DFT results

GeNbSb in P4/nmm, No. 129 | r²SCAN | current spin polarisation (positive for majority spin): 0.0 % | ħω_p (minimum over directions): 2.01 eV | maximum plasma frequency over all directions: 2.24 eV | ρ × λ: 45.9 10⁻¹⁶ Ω m² | ρ × λ (best axis): 41.4 10⁻¹⁶ Ω m² | ρλ along the worst axis: 58.8 10⁻¹⁶ Ω m²
silver zinc scandium selenide (AgZnScSe3) in R3m, No. 160 | HSE06 | theoretical Eg: 1.46 eV
AsCuLaPZn in P3m1, No. 156 | r²SCAN | electronic part of the relative permittivity (εel): 16.07 | lowest optical phonon frequency at Γ: 65 cm-1 | maximum zone-center phonon frequency with LO-TO splitting: 329 cm-1
MgZn2-type Be2Cr | r²SCAN | average volume per atom: 9.5 Å3/atom